BaCa2Te3 (No. 164), in the unit cell of Ca2PbTe3 by DFT-LDA -> calculated bandgap energy 0.82 eV